Formula; Symmetry; Case; Method; Result
ordered Ta₀.₅Nb₀.₅W₇; Cmmm; -; r2SCAN+SOC; density of states within about 0.4 eV of the Fermi level 0.354 states/eV per atom
NbMoSi; P-62m; Mn substituting for Mo, 11.1% Mn; HISS; density of states within about 0.4 eV of the Fermi level 0.242 states/eV per atom
ordered CrIn₂Se₀.₅S₃.₅; Cm; -; PBEsol; "density of states within about 0.4 eV of the Fermi level 0.318 states/eV per atom; spin polarisation near the Fermi level -6.55 %; largest spin moment on one atom 2.807 μB; energy of mixing from CrIn2Se4 and CrIn2S4 in the Imma structure 1.251 meV/atom"
Ga₃In₃P₄Sb₂; P1; -; HSE06; density of states within about 0.4 eV of the Fermi level 0.015 states/eV per atom